Simulation summary

## In2GeS (I-42d), neutral S vacancy
r2SCAN+rVV10 results
change of the net moment by a vacancy: 0.00 μB

## Ca2Sb2S5 (P21/c), neutral S vacancy
r2SCAN+rVV10 results
change of the net moment by a vacancy: 0.00 μB

## Al2Sr3O6 (I4/mmm), neutral Al vacancy
r2SCAN meta-GGA results
remark: unsure
change of the net moment by a vacancy: 0.00 μB

## FeTbSi (P4/nmm), neutral Fe vacancy
r2SCAN+rVV10 results
remark: 4f moments left out
change of the net moment by a vacancy: 2.5 μB

## Co5Fe (Cmmm), neutral Co vacancy
r2SCAN meta-GGA results
change of the net moment by a vacancy: -1.43 μB

## cubic antiperovskite Mg3AsN, neutral N vacancy
r2SCAN meta-GGA results
remark: unsure
change of the net moment by a vacancy: 0.00 μB

## PbY2Te4 (Pnma), neutral Te vacancy
r2SCAN+rVV10 results
change of the net moment by a vacancy: 0.00 μB

## MgZnSi2P4 (I-4), neutral Zn vacancy
r2SCAN meta-GGA results
change of the net moment by a vacancy: 1.95 μB

## Zr5BN4 (I4/m), neutral N vacancy
r2SCAN meta-GGA results
change of the net moment by a vacancy: 0.00 μB

## IrS2 (P-3m1), neutral Ir vacancy
r2SCAN meta-GGA results
change of the net moment by a vacancy: 0.00 μB

## SiAs4Se8 (P-1), neutral Se vacancy
r2SCAN+rVV10 results
change of the net moment by a vacancy: 0.00 μB

## Cd2SiO4 (Fddd), neutral O vacancy
r2SCAN meta-GGA results
change of the net moment by a vacancy: 0.00 μB

## Mg2In2Se5 (P-3m1), neutral Se vacancy
HSE06+D3 results
change of the net moment by a vacancy: 0.00 μB

## Zn2CaP2 (P-3m1), neutral Zn vacancy
r2SCAN meta-GGA results
change of the net moment by a vacancy: 0.00 μB

## CoMnCrSi (F-43m), neutral Co vacancy
r2SCAN meta-GGA results
change of the net moment by a vacancy: -3 μB

## TlBa3N (C2/m), neutral N vacancy
r2SCAN meta-GGA results
change of the net moment by a vacancy: 0.86 μB

## SnY4N3 (P6_3/mmc), neutral N vacancy
r2SCAN+rVV10 results
change of the net moment by a vacancy: 0.00 μB

## Cr3Fe3Li4Sb2O16 (Cm), neutral O vacancy
r2SCAN meta-GGA results
change of the net moment by a vacancy: 0.00 μB

## IrGaO4 (I4_1md), neutral O vacancy
r2SCAN meta-GGA results
change of the net moment by a vacancy: 0.15 μB

## Ti5La4Si4O22 (C2/m), neutral O vacancy
r2SCAN+U results
change of the net moment by a vacancy: 0.00 μB

## HfZrN (P3m1), neutral N vacancy
r2SCAN meta-GGA results
change of the net moment by a vacancy: 0.00 μB

## La4Al2O9 (P21/c), neutral O vacancy
HSE06 hybrid DFT results
change of the net moment by a vacancy: 0.00 μB

## ordered AgGaTe1.5Se0.5 (C2), neutral Ag vacancy
r2SCAN+rVV10 results
change of the net moment by a vacancy: 0.00 μB

## alpha-Mg3N2, neutral Mg vacancy
r2SCAN meta-GGA results
change of the net moment by a vacancy: 2 μB